Ta4V2Si5 (C2/c), point defect Sb_{Si} (next to 3 Si, 5 Ta and 2 V), 1/20 substitution by LDA (remark: doubtful: it includes the strain energy of another functional's geometry) → substitution energy 2.50 eV
KBiS2 (P-3m1), (11-20) surface, 8.1 Å slab by HLE17 → electron affinity 3.21 eV
Fe2PdNi (I4/mmm) by PBEsol (remark: without LO-TO splitting) → highest zone-center phonon 273 cm-1
CuAgAl2STe3 (P1) by r2SCAN → mean distance from Ag to its 4 nearest neighbours 2.717 Å
Ge4SSe3, Te substituting for Se (site 1 of 2) in a sheet, 8.33% Te by HSEsol → calculated widest gap near the Fermi level 1.452 eV, calculated gap between filled and empty levels 1.452 eV
RbCdInCl6 (P312) by PBEsol → calculated widest gap near the Fermi level 3.585 eV, calculated gap between filled and empty levels 3.585 eV
ordered Zr0.5Ti0.5O2, (110) slab, t_film ≈ 7 Å, surface ∥ parent {100}_tet, S replacing the outermost O by HSEsol → ionization potential 7.53 eV
CsKAgSb (P2_1/m), neutral point defect Ag_{K}, 32 atoms per supercell, pure elements as reference by r²SCAN+rVV10 → formation energy 1.63 eV